First-principles data

According to DFT-r2SCAN, the 121Sb Mössbauer spectrum of TiHf6Sb2 [P-62m] has a Sb isomer shift relative to InSb of 2.35 mm/s, an electric quadrupole interaction parameter eQV_zz for antimony of -0.64 mm/s, a Sb-site Vzz of 1.47 ×10²¹ V/m² and an asymmetry parameter of the electric field gradient at Sb of 0.00.

At the DFT-r2SCAN level, the 121Sb Mössbauer spectrum of PdMgLiSb [F-43m] shows a Sb isomer shift relative to InSb of 1.71 mm/s and an electric quadrupole interaction parameter eQV_zz for antimony of 0.00 mm/s.

At the DFT-r2SCAN level, the 121Sb Mössbauer spectrum of GaSc5Sb2 [I4/mcm] shows a Sb isomer shift relative to InSb of 1.83 mm/s, an electric quadrupole interaction parameter eQV_zz for antimony of 5.15 mm/s, a Sb-site Vzz of 11.7 ×10²¹ V/m² and an asymmetry parameter of the electric field gradient at Sb of 0.99.

At the DFT-r2SCAN level, the 121Sb Mössbauer spectrum of YPb2SbO6 [C2/m] shows a Sb isomer shift relative to InSb of 8.34 mm/s, an electric quadrupole interaction parameter eQV_zz for antimony of 2.07 mm/s, a Sb-site Vzz of -4.73 ×10²¹ V/m² and an asymmetry parameter of the electric field gradient at Sb of 0.18.

According to r2SCAN+rVV10, the 121Sb Mössbauer spectrum of Sn3Sb4 [P-43m] has a Sb isomer shift relative to InSb of -2.16 mm/s, an electric quadrupole interaction parameter eQV_zz for antimony of 3.33 mm/s, a Sb-site Vzz of -7.61 ×10²¹ V/m² and an asymmetry parameter of the electric field gradient at Sb of 0.00.

At the r2SCAN+rVV10 level, the 121Sb Mössbauer spectrum of RbLi2ScSb2 [P-3m1] shows a Sb isomer shift relative to InSb of 1.44 mm/s, an electric quadrupole interaction parameter eQV_zz for antimony of -0.43 mm/s, a Sb-site Vzz of 0.97 ×10²¹ V/m² and an asymmetry parameter of the electric field gradient at Sb of 0.00.

At the r2SCAN+rVV10 level, the 121Sb Mössbauer spectrum of Au4InBi2Sb [I4/mmm] shows a Sb isomer shift relative to InSb of -2.06 mm/s, an electric quadrupole interaction parameter eQV_zz for antimony of -2.22 mm/s, a Sb-site Vzz of 5.07 ×10²¹ V/m² and an asymmetry parameter of the electric field gradient at Sb of 0.01.

At the DFT-r2SCAN level, the 121Sb Mössbauer spectrum of Pd14SnSb [P4/mmm] shows a Sb isomer shift relative to InSb of 1.67 mm/s, an electric quadrupole interaction parameter eQV_zz for antimony of 2.07 mm/s, a Sb-site Vzz of -4.72 ×10²¹ V/m² and an asymmetry parameter of the electric field gradient at Sb of 0.00.

At the DFT-r2SCAN level, the 121Sb Mössbauer spectrum of half-Heusler PtMgSb shows a Sb isomer shift relative to InSb of 1.19 mm/s and an electric quadrupole interaction parameter eQV_zz for antimony of 0.00 mm/s.

At the r2SCAN+rVV10 level, the 121Sb Mössbauer spectrum of SbO2H5F6 [P-1] shows a Sb isomer shift relative to InSb of 10.05 mm/s, an electric quadrupole interaction parameter eQV_zz for antimony of -0.90 mm/s, a Sb-site Vzz of 2.06 ×10²¹ V/m² and an asymmetry parameter of the electric field gradient at Sb of 0.55.

At the DFT-r2SCAN level, the 121Sb Mössbauer spectrum of InIrSb [F-43m] shows a Sb isomer shift relative to InSb of 0.39 mm/s and an electric quadrupole interaction parameter eQV_zz for antimony of 0.00 mm/s.

According to DFT-r2SCAN, the 121Sb Mössbauer spectrum of Cu5Sb [Cmmm] has a Sb isomer shift relative to InSb of 1.10 mm/s, an electric quadrupole interaction parameter eQV_zz for antimony of -2.07 mm/s, a Sb-site Vzz of 4.73 ×10²¹ V/m² and an asymmetry parameter of the electric field gradient at Sb of 0.22.

According to DFT-r2SCAN, the 121Sb Mössbauer spectrum of Pd5LaSb2 [Immm] has a Sb isomer shift relative to InSb of 1.61 mm/s, an electric quadrupole interaction parameter eQV_zz for antimony of 5.26 mm/s, a Sb-site Vzz of -12.0 ×10²¹ V/m² and an asymmetry parameter of the electric field gradient at Sb of 0.85.

At the r2SCAN+rVV10 level, the 121Sb Mössbauer spectrum of MnSbTe4 [C2/m] shows a Sb isomer shift relative to InSb of -3.76 mm/s, an electric quadrupole interaction parameter eQV_zz for antimony of 1.67 mm/s, a Sb-site Vzz of -3.82 ×10²¹ V/m² and an asymmetry parameter of the electric field gradient at Sb of 0.67.

At the DFT-r2SCAN level, the 121Sb Mössbauer spectrum of Mn5Sb [Cmmm] shows a Sb isomer shift relative to InSb of 2.23 mm/s, an electric quadrupole interaction parameter eQV_zz for antimony of -1.72 mm/s, a Sb-site Vzz of 3.93 ×10²¹ V/m² and an asymmetry parameter of the electric field gradient at Sb of 0.34.

At the DFT-r2SCAN level, the 121Sb Mössbauer spectrum of BiSc4Sb2 [I-42d] shows a Sb isomer shift relative to InSb of 1.60 mm/s, an electric quadrupole interaction parameter eQV_zz for antimony of -1.78 mm/s, a Sb-site Vzz of 4.05 ×10²¹ V/m² and an asymmetry parameter of the electric field gradient at Sb of 0.53.

At the r2SCAN+rVV10 level, the 121Sb Mössbauer spectrum of InSr2SbS5 [Cmc21] shows a Sb isomer shift relative to InSb of -7.96 mm/s, an electric quadrupole interaction parameter eQV_zz for antimony of 6.50 mm/s, a Sb-site Vzz of -14.8 ×10²¹ V/m² and an asymmetry parameter of the electric field gradient at Sb of 0.05.

At the DFT-r2SCAN level, the 121Sb Mössbauer spectrum of Nd3SbO7 [Cmcm] shows a Sb isomer shift relative to InSb of 8.08 mm/s, an electric quadrupole interaction parameter eQV_zz for antimony of -5.00 mm/s, a Sb-site Vzz of 11.4 ×10²¹ V/m² and an asymmetry parameter of the electric field gradient at Sb of 0.13.

According to r2SCAN+rVV10, the 121Sb Mössbauer spectrum of TaBaSbS6 [P312] has a Sb isomer shift relative to InSb of 2.34 mm/s, an electric quadrupole interaction parameter eQV_zz for antimony of 0.70 mm/s, a Sb-site Vzz of -1.60 ×10²¹ V/m² and an asymmetry parameter of the electric field gradient at Sb of 0.00.

According to r2SCAN+rVV10, the 121Sb Mössbauer spectrum of Ba8SbP3I4 [R-3m] has a Sb isomer shift relative to InSb of 1.16 mm/s, an electric quadrupole interaction parameter eQV_zz for antimony of -2.23 mm/s, a Sb-site Vzz of 5.10 ×10²¹ V/m² and an asymmetry parameter of the electric field gradient at Sb of 0.00.

At the DFT-r2SCAN level, the 121Sb Mössbauer spectrum of AuMnSb [F-43m] shows a Sb isomer shift relative to InSb of 0.28 mm/s, an electric quadrupole interaction parameter eQV_zz for antimony of -0.21 mm/s, a Sb-site Vzz of 0.47 ×10²¹ V/m² and an asymmetry parameter of the electric field gradient at Sb of 0.00.

According to r2SCAN+rVV10, the 121Sb Mössbauer spectrum of BaSrAuSb [F-43m] has a Sb isomer shift relative to InSb of 0.84 mm/s and an electric quadrupole interaction parameter eQV_zz for antimony of 0.00 mm/s.

At the DFT-r2SCAN level, the 121Sb Mössbauer spectrum of BaSb2O6 [P-31m] shows a Sb isomer shift relative to InSb of 7.91 mm/s, an electric quadrupole interaction parameter eQV_zz for antimony of -1.39 mm/s, a Sb-site Vzz of 3.18 ×10²¹ V/m² and an asymmetry parameter of the electric field gradient at Sb of 0.00.

According to DFT-r2SCAN, the 121Sb Mössbauer spectrum of Ag7Sb [Fm-3m] has a Sb isomer shift relative to InSb of -1.58 mm/s and an electric quadrupole interaction parameter eQV_zz for antimony of 0.00 mm/s.

According to DFT-r2SCAN, the 121Sb Mössbauer spectrum of Au3Sb [Cmcm] has a Sb isomer shift relative to InSb of -4.08 mm/s, an electric quadrupole interaction parameter eQV_zz for antimony of -3.58 mm/s, a Sb-site Vzz of 8.16 ×10²¹ V/m² and an asymmetry parameter of the electric field gradient at Sb of 0.07.

According to r2SCAN+rVV10, the 121Sb Mössbauer spectrum of SbH3F8 [P21] has a Sb isomer shift relative to InSb of 9.60 mm/s, an electric quadrupole interaction parameter eQV_zz for antimony of -8.14 mm/s, a Sb-site Vzz of 18.6 ×10²¹ V/m² and an asymmetry parameter of the electric field gradient at Sb of 0.17.

According to DFT-r2SCAN, the 121Sb Mössbauer spectrum of Ti4C2SbS [P-6m2] has a Sb isomer shift relative to InSb of -0.18 mm/s, an electric quadrupole interaction parameter eQV_zz for antimony of 11.08 mm/s, a Sb-site Vzz of -25.3 ×10²¹ V/m² and an asymmetry parameter of the electric field gradient at Sb of 0.00.

At the r2SCAN+rVV10 level, the 121Sb Mössbauer spectrum of RbGeSbTe3 [P21/m] shows a Sb isomer shift relative to InSb of -7.00 mm/s, an electric quadrupole interaction parameter eQV_zz for antimony of -1.04 mm/s, a Sb-site Vzz of 2.38 ×10²¹ V/m² and an asymmetry parameter of the electric field gradient at Sb of 0.81.

According to r2SCAN+rVV10, the 121Sb Mössbauer spectrum of TlSbTe2 [R-3m] has a Sb isomer shift relative to InSb of -6.72 mm/s, an electric quadrupole interaction parameter eQV_zz for antimony of 0.39 mm/s, a Sb-site Vzz of -0.89 ×10²¹ V/m² and an asymmetry parameter of the electric field gradient at Sb of 0.00.

At the r2SCAN+rVV10 level, the 121Sb Mössbauer spectrum of In3SbTe2 [I4/mmm] shows a Sb isomer shift relative to InSb of -0.76 mm/s, an electric quadrupole interaction parameter eQV_zz for antimony of -2.77 mm/s, a Sb-site Vzz of 6.33 ×10²¹ V/m² and an asymmetry parameter of the electric field gradient at Sb of 0.00.

According to DFT-r2SCAN, the 121Sb Mössbauer spectrum of Sn2Ba5Sb [I4/mcm] has a Sb isomer shift relative to InSb of 1.05 mm/s, an electric quadrupole interaction parameter eQV_zz for antimony of -1.99 mm/s, a Sb-site Vzz of 4.54 ×10²¹ V/m² and an asymmetry parameter of the electric field gradient at Sb of 0.00.

At the DFT-r2SCAN level, the 121Sb Mössbauer spectrum of CoNi9Sb2 [P4/mmm] shows a Sb isomer shift relative to InSb of 2.95 mm/s, an electric quadrupole interaction parameter eQV_zz for antimony of -0.99 mm/s, a Sb-site Vzz of 2.26 ×10²¹ V/m² and an asymmetry parameter of the electric field gradient at Sb of 0.00.